When a P4/nmm CuMnAs(100)/P3̄m1 MgCl₂(0001) stack is calculated with r2SCAN+rVV10, the closest atomic contact across the interface is 3.07 Å and the interface dipole barrier is 0.748 eV.

When an Ibam SiS₂(010)/I4/mmm K₂MgH₄(001) stack is calculated with r2SCAN+rVV10, the work of separation is 0.164 J m⁻², the closest atomic contact across the interface is 3.55 Å and the interface dipole barrier is 0.105 eV.

We ran r2SCAN meta-GGA on NbWNi₆ [#25] and found that its modulus of rigidity (G) is 96 GPa and its modulus of elasticity is 255 GPa.

When a R3̄m RbLuSe₂(101̄4)/Pn3̄m Cu₂O(110) stack is calculated with r2SCAN+rVV10, the closest atomic contact across the interface is 2.20 Å and the interface dipole barrier is -0.848 eV.

When an In2Se3-oct/ZrNI van der Waals heterostructure is calculated with HSE06 with r2SCAN's spin-orbit shift (remark: unreliable, as it has next to no gap), the calculated band gap of ZrNI is 1.17 eV and the calculated band gap of In₂Se₃-oct is 1.50 eV.

When 1L-TiS₃ supported on Pb(110) is calculated with r2SCAN+rVV10, the unrelaxed separation energy per unit area is 0.504 J m⁻², the out-of-plane spacing between the 2D layer and the electrode is 2.92 Å, the contact work function is 3.79 eV and the E_vac(with sheet) − E_vac(without sheet) is 1.13 eV.

When a Pm3̄m CsPbBr₃(110)/P6₃/mmc Al₅C₃N(0001) stack is calculated with r2SCAN+rVV10, the work of separation is 0.274 J m⁻², the closest atomic contact across the interface is 2.65 Å and the interface dipole barrier is 0.0989 eV.

When Si dissolved in Cu at 450 K is calculated with r2SCAN meta-GGA, the ΔG_seg at grain boundaries is -0.427 eV, the segregation energy at the most favorable site is -0.515 eV and the volume change per solute atom is 0.768 Å^3.

When a Pm3̄m SmRh(100)/Fm3̄m KH(100) stack is calculated with r2SCAN+rVV10, the closest atomic contact across the interface is 1.71 Å and the interface dipole barrier is 3.77 eV.

When Pm-3m BaZrO3(100) on Pmna PdP2O6(010) is calculated with r2SCAN+rVV10, the closest atomic contact across the interface is 2.24 Å.

We ran r2SCAN+rVV10 on a Pbcn W₂C(101)/P6₃/mmc InSe(0001) stack (remark: this method failed a lab check: work of separation) and found that its work of separation is 1.70 J m⁻².

When the Si₀.₇₈₁₂₅Ge₀.₂₁₈₇₅–Si₀.₅Ge₀.₅ heterointerface on Si₀.₈₄₃₇₅Ge₀.₁₅₆₂₅(001) is calculated with HSE06 + SOC, the conduction band offset ΔE_c (positive if lower in Si₀.₇₈₁₂₅Ge₀.₂₁₈₇₅) is 0.116 eV, the valence band offset ΔE_v (positive if lower in Si₀.₅Ge₀.₅) is -0.289 eV, the calculated band gap of Si₀.₇₈₁₂₅Ge₀.₂₁₈₇₅ is 1.03 eV and the calculated band gap of Si₀.₅Ge₀.₅ is 0.858 eV.

When R32 Ni3Se2(10-11) on Im-3m W(110), fit 2 is calculated with r2SCAN+rVV10, the work of separation is 2.87 J m⁻², the closest atomic contact across the interface is 2.45 Å and the ΔΦ (Ni₃Se₂ relative to W) is -0.341 eV.

We ran r2SCAN+rVV10 on a P6₃/mmc Zn(0001)/F4̄3m CdTe(110) stack and found that its closest atomic contact across the interface is 2.76 Å and its interface dipole barrier is -0.166 eV.

When Pnma PtGe(101) on Pnma Sn2S3(101) is calculated with r2SCAN+rVV10 with HSE06 band edges (remark: this method failed a lab check: a barrier's change between two metals on one substrate), the Schottky barrier height for electrons is 0.445 eV and the Schottky barrier height for holes is 0.779 eV.

When a P2/c YTaO₄(001)/R3̄m CaCN₂(011̄2) stack is calculated with r2SCAN+rVV10, the work of separation is 0.864 J m⁻², the closest atomic contact across the interface is 2.30 Å and the interface dipole barrier is 0.714 eV.